Computed values

According to mBJ, Ag2CdGeS2Se2 (Fmm2, No. 42) has a mean electron effective mass of 0.21 electron masses. At the r2SCAN meta-GGA level, HfThBr8 (I-4m2) shows a mean electron effective mass of 1.48 electron masses. According to HSE06 hybrid DFT, Zr3Pd4Bi3As (I222, No. 23) has a mean electron effective mass of 0.24 electron masses. At the MGGAC level, NaBaBi (F-43m, No. 216) shows a mean electron effective mass of 0.21 electron masses.